[PBEsol+D3(BJ)] Zn2GeSiN4 in I-42m, neutral Si-on-Ge antisite, 40-atom cell, from the pure elements (remark: doubtful: it includes the strain energy of another functional's geometry): defect formation energy = -2.23 eV
[PET-OMat-S (machine-learned potential)] TaRu3B in Pm-3m, neutral Ru-on-B antisite, 40-atom cell, from the pure elements: defect formation energy = 6.69 eV